r²SCAN+rVV10 shifted to the HSE06 gap predicts that TaCsS3 in P63mc, #186 has a refractive index at long wavelengths of 2.53, an electronic permittivity of 6.42, a refractive index at 589 nm of 2.73, a birefringence at long wavelengths of 0.215, a birefringence at 589 nm of 0.769 and an onset of direct absorption at 1 per μm of 1.66 eV. r²SCAN shifted to the HSE06 gap gives TaZrScO6 in P42nm, #102 a refractive index at long wavelengths of 2.09, an electronic permittivity of 4.36, a refractive index at 589 nm of 2.14, a birefringence at long wavelengths of 0.105, a birefringence at 589 nm of 0.109 and a Abbe number of 33. r²SCAN+rVV10 shifted to the HSE06 gap gives Cs2Na2P2S6 in C2/m a refractive index at long wavelengths of 1.93, an electronic permittivity of 3.72, a refractive index at 589 nm of 1.99, a birefringence at long wavelengths of 0.101, a birefringence at 589 nm of 0.108 and a Abbe number of 21. r²SCAN+rVV10 shifted to the HSE06 gap predicts that NpNd3Tl3S8 in R-3m, #166 has a refractive index at long wavelengths of 2.45, an electronic permittivity of 6.01, a refractive index at 589 nm of 2.63, a birefringence at long wavelengths of 0.033, a birefringence at 589 nm of 0.061 and an onset of direct absorption at 1 per μm of 2.76 eV. r²SCAN+rVV10 shifted to the HSE06 gap predicts that TbTeI in Pmmn, #59 has a refractive index at long wavelengths of 2.50, an electronic permittivity of 6.23, a refractive index at 589 nm of 2.78, a birefringence at long wavelengths of 0.239, a birefringence at 589 nm of 0.436 and an onset of direct absorption at 1 per μm of 2.75 eV. r²SCAN+rVV10 shifted to the HSE06 gap gives C17H11LaO11 in P-1 a refractive index at long wavelengths of 1.80, an electronic permittivity of 3.23, a refractive index at 589 nm of 1.85, a birefringence at long wavelengths of 0.357, a birefringence at 589 nm of 0.402 and a Abbe number of 21. r²SCAN+rVV10 shifted to the HSE06 gap gives TmTbNa2Se4 in P2/m, #10 a refractive index at long wavelengths of 2.37, an electronic permittivity of 5.62, a refractive index at 589 nm of 2.52, a birefringence at long wavelengths of 0.133, a birefringence at 589 nm of 0.182 and an onset of direct absorption at 1 per μm of 3.57 eV. r²SCAN shifted to the HSE06 gap gives Pu2Rb2O5 in P4/mmm, #123 a refractive index at long wavelengths of 2.06, an electronic permittivity of 4.24, a refractive index at 589 nm of 2.18, a birefringence at long wavelengths of 0.330, a birefringence at 589 nm of 0.464 and an onset of direct absorption at 1 per μm of 2.68 eV. r²SCAN+rVV10 shifted to the HSE06 gap gives manganese bismuth selenide in C2/m, #12 a refractive index at long wavelengths of 3.70, an electronic permittivity of 13.7, a refractive index at 589 nm of 5.01, a birefringence at long wavelengths of 0.081, a birefringence at 589 nm of 0.569 and an onset of direct absorption at 1 per μm of 1.75 eV. r²SCAN shifted to the HSE06 gap predicts that Cr2YNaO8 in I-4m2, #119 has a refractive index at long wavelengths of 2.10, an electronic permittivity of 4.39, a refractive index at 589 nm of 2.19, a birefringence at long wavelengths of 0.120, a birefringence at 589 nm of 0.128 and a Abbe number of 16. r²SCAN shifted to the HSE06 gap with spin–orbit coupling gives Cs2PoCl6 in Fm-3m, #225 a refractive index at long wavelengths of 1.97, an electronic permittivity of 3.90, a refractive index at 589 nm of 2.09, a Abbe number of 9.1, an onset of direct absorption at 1 per μm of 3.33 eV and a calculated onset above band gap of 0.35 eV. In the lab, it shows a refractive index of 1.86 (cubic, at 589 nm). r²SCAN shifted to the HSE06 gap predicts that K2CaCeO4 in P2/m has a refractive index at long wavelengths of 1.84, an electronic permittivity of 3.37, a refractive index at 589 nm of 1.87, a birefringence at long wavelengths of 0.146, a birefringence at 589 nm of 0.163 and a Abbe number of 29.